DFT results

We ran r²SCAN on the bound vacancy–argon pair in Pt (Fm3̄m, No. 225) (Ar next to 12 Pt) (remark: run without spin, though r2SCAN would give the crystal moments) and found that its shortest Ar-Pt interatomic distance is 2.85 Å and its Ar–vacancy distance (vacancy on the nearest ideal Pt site) is 0.00 Å.